First-principles data

## hexagonal Ti₅Si₃
r²SCAN-L results
formation energy: -0.73 eV per atom
experiment: formation enthalpy = -580 kJ/mol (298 K)